Calculated properties

## tetragonal Y₂BiO₂(001) deposited on orthorhombic perovskite SrRuO₃(010)
r2SCAN+rVV10 results
work of separation: 4.27 J m-2
shortest nearest-neighbour distance across the interface: 2.36 Å
Φ(Y₂BiO₂) − Φ(SrRuO₃): -0.84 eV

## tetragonal ThOTe(001) deposited on tetragonal HfO₂(001)
r2SCAN+rVV10 results
work of separation: 0.26 J m-2
shortest nearest-neighbour distance across the interface: 3.21 Å
interfacial dipole: 0.00 eV

## Pd(111)–1L-ZrSe₃ interface
r2SCAN+rVV10 results
remark: the sheet didn't stay whole
Wad (unrelaxed): 1.781 J m-2
vertical separation dz at the interface: 2.237 Å
contact work function: 5.360 eV
sheet-induced vacuum level shift: -0.370 eV

## cubic VH₂(111) deposited on hexagonal Ta₂GaC(0001)
r2SCAN+rVV10 results
work of separation: 4.99 J m-2
shortest nearest-neighbour distance across the interface: 1.90 Å
Φ(VH₂) − Φ(Ta₂GaC): -0.75 eV

## HfO₂–largely disordered AlPt interface, interfacial oxygen 2 nm⁻²
r2SCAN results
remark: a learned potential made the glass
separated-electrode WF: 4.898 eV
W_sep (unrelaxed): 3.287 J m-2

## P21/c As2Se3(010) on Cccm SrGa2Te4(010)
r2SCAN+rVV10 results
work of separation: 0.32 J m-2
shortest nearest-neighbour distance across the interface: 3.10 Å
interfacial dipole: 0.28 eV

## Al₂O₃–crystalline Ni₃Nb interface
r2SCAN results
remark: a learned potential made the glass
separated-electrode WF: 4.123 eV
W_sep (unrelaxed): 2.772 J m-2

## orthorhombic Al₂TiO₅(010) deposited on orthorhombic BaTiO₃(010)
r2SCAN+rVV10 results
work of separation: 1.33 J m-2
shortest nearest-neighbour distance across the interface: 1.83 Å
interfacial dipole: 1.81 eV

## Ia-3 In2O3(110) on F-43m BeTe(110)
r2SCAN+rVV10 results
work of separation: 1.07 J m-2
shortest nearest-neighbour distance across the interface: 1.49 Å
interfacial dipole: -1.18 eV

## hexagonal NiAs(101̄0) deposited on monoclinic InNbO₄(010)
r2SCAN+rVV10 results
shortest nearest-neighbour distance across the interface: 1.91 Å
interfacial dipole: 0.10 eV

## InPSb (Sb fraction 0.25)/InAs grown on InAs(001)
HSE06 + SOC results
conduction band offset Ec(InAs) − Ec(InP₀.₇₅Sb₀.₂₅): -0.388 eV
valence band offset Ev(InP₀.₇₅Sb₀.₂₅) − Ev(InAs): 0.038 eV
calculated energy gap of InP₀.₇₅Sb₀.₂₅: 0.650 eV
calculated energy gap of InAs: 0.300 eV

## cubic LuMg(100) on top of cubic GaAs(100)
r2SCAN+rVV10 with HSE06 band edges results
remark: this method failed a lab check: a barrier's change between two metals on one substrate
n-type Schottky barrier: 0.41 eV
p-type Schottky barrier: 0.90 eV

## cubic TlBr(100) with an orthorhombic PdS₂(001) overlayer
r2SCAN+rVV10 with HSE06 band edges results
valence band offset Ev(PdS₂) − Ev(TlBr): -0.23 eV
conduction band offset Ec(PdS₂) − Ec(TlBr): -1.17 eV

## cubic ZrO₂(111) deposited on rhombohedral Ca₂Pt₃O₈(0001)
r2SCAN+rVV10 results
work of separation: 0.51 J m-2
shortest nearest-neighbour distance across the interface: 2.38 Å
interfacial dipole: 0.45 eV

## amorphous Sc0.6Si0.4O1.03N0.44 on Si
r2SCAN with hybrid band edges results
remark: a learned potential made the glass; this method failed its lab check
conduction band offset (Sc₀.₆Si₀.₄O₁.₀₃N₀.₄₄ minus Si): 1.802 eV
valence band offset (barrier for holes from Si into Sc₀.₆Si₀.₄O₁.₀₃N₀.₄₄): 2.37 eV

## orthorhombic Te₂SO₇(010) with a rhombohedral AlF₃(101̄1) overlayer
r2SCAN+rVV10 with HSE06 band edges results
valence band offset Ev(AlF₃) − Ev(Te₂SO₇): -2.44 eV
conduction band offset Ec(AlF₃) − Ec(Te₂SO₇): 3.48 eV

## amorphous Y2O3 on In2AsP
dielectric-dependent PBE0 results
remark: a learned potential made the glass; this method failed its lab check
calculated band-gap energy of the gate insulator: 5.463 eV

## cubic SrCl₂(110) with a monoclinic TiS₃(001) overlayer
r2SCAN+rVV10 with HSE06 band edges results
valence band offset Ev(TiS₃) − Ev(SrCl₂): 1.24 eV
conduction band offset Ec(TiS₃) − Ec(SrCl₂): -4.32 eV

## ZrO₂–Cd₃Mg interface
r2SCAN with HSE06 band edges results
remark: a learned potential made the glass; doubtful
p-type Schottky barrier: 4.268 eV

## rhombohedral GeTe(112̄0) with a trigonal SnSe₂(0001) overlayer
r2SCAN+rVV10 with HSE06 band edges results
valence band offset Ev(SnSe₂) − Ev(GeTe): -0.97 eV
conduction band offset Ec(SnSe₂) − Ec(GeTe): -0.41 eV

## ScSi on a Si(100) substrate, with segregated F
r2SCAN with HSE06 band edges results
remark: this method failed its lab check
n-type Schottky barrier: 0.30 eV
p-type Schottky barrier: 0.82 eV

## Mg-for-Ga substitution at the Pd/GaAs interface, Pd(001) on GaAs(001), 0.78×10¹⁴ cm⁻²
r2SCAN results
remark: the Fermi level reaches a band edge; an idealized interface; this method failed its lab check on Si and Ge
change in n-type Schottky barrier height (doped − undoped): 0.21 eV

## Al on a 6H-SiC(0001̄) substrate
r2SCAN results
interface energy per unit area: 1.51 J m-2

## VPd3 on β-Ga2O3(001)
r2SCAN with HSE06 band edges results
remark: this method failed its lab check
n-type Schottky barrier: 0.56 eV
p-type Schottky barrier: 3.62 eV